Calculated properties

Calculations on the reaction O-BH2* + NH3 → O-BH(NH2)* + H2 (co-reactant's ligand exchange; following O-H* + BH3 → O-BH2* + H2; the grafted B is bonded to one O of the surface) on α-cristobalite SiO2(101) with 4.9 single silanols per nm² (1.63 nm² cell) with transition-state theory on HSE06-D3(BJ)//r²SCAN+rVV10 (remark: r2SCAN+rVV10 missed its lab check on barriers) yield a base-10 logarithm of the forward reaction rate (s⁻¹ per vacant site) for the gaseous reactant at 1 Torr and 300 °C of 2.2, a base-10 logarithm of the forward reaction rate (s⁻¹ per vacant site) for the gaseous reactant at 1 Torr and 400 °C of 1.9, a log10 k for the surface reaction of the adsorbed reactant (k in s⁻¹, 100 °C) of -1.7, a log10 k for the surface reaction of the adsorbed reactant (k in s⁻¹, 200 °C) of 1.2, a log10 k for the surface reaction of the adsorbed reactant (k in s⁻¹, 300 °C) of 3.2 and a log10 k for the surface reaction of the adsorbed reactant (k in s⁻¹, 400 °C) of 4.5.